We ran r2SCAN+U on MgNiCm2O6 in #148 and found that its Bader partial charge averaged over Mg sites is 1.75 e, its Bader partial charge averaged over Ni sites is 1.56 e, its Bader partial charge averaged over Cm sites is 2.12 e and its Bader partial charge averaged over O sites is -1.26 e.
We ran r2SCAN+U+rVV10 on C6H4CuN2O10 in #15 and found that its Bader partial charge averaged over Cu sites is 1.33 e, its Bader partial charge averaged over C sites is 0.75 e, its Bader partial charge averaged over O sites is -0.91 e, its Bader partial charge averaged over N sites is 0.33 e and its Bader partial charge averaged over H sites is 0.64 e.
We ran DFT-r2SCAN on BaZrF6 in R-3 and found that its Bader partial charge averaged over Ba sites is 1.78 e, its Bader partial charge averaged over Zr sites is 2.87 e and its Bader partial charge averaged over F sites is -0.78 e.
We ran DFT-r2SCAN on Ag4SF2 in #10 and found that its Bader partial charge averaged over Ag sites is 0.51 e, its Bader partial charge averaged over S sites is -0.58 e and its Bader partial charge averaged over F sites is -0.74 e.